Formula, Space group, Case, Functional, Result
Ba3As2P, P-62m, "neutral Ba vacancy (site 1 of 2), 36-atom simulation cell", mTASK, net spin magnetic moment per cell 2 μB; maximum atom-resolved spin moment 0.182 μB
CsZnBr3(110), C2/m, film thickness 7.7 Å, HSE12s, theoretical minimum direct band gap 5.314 eV